We ran ωB97M-V/C-PCM//B3LYP-D4 on the oxidation of the Ge–Si bond in the SiGe cluster model Ge(SiH3)(OH)2-SiH3 by HO2⁻ in water (stepwise oxidative pathway, 1 M etchant, 2 added explicit waters) (remark: this method missed its lab check) and found that its Gibbs energy of the third intermediate relative to the separated reactants (with the bond broken and nothing in its place, 25 °C) is -33.8 kJ/mol, its Gibbs energy of the fourth transition state relative to the separated reactants (Ge-O forms and O-O breaks, 25 °C) is 9.8 kJ/mol and its Gibbs energy of the product complex relative to the separated reactants (25 °C) is -470.2 kJ/mol.

When Ru at the In position in zincblende InSb (F-43m) is calculated with DD-RSH-CAM, the distance from the Ru atom to its nearest neighbour, Sb (charge 0) is 2.58 Å and the displacement of the Ru atom from the lattice site (charge 0) is 0.02 Å.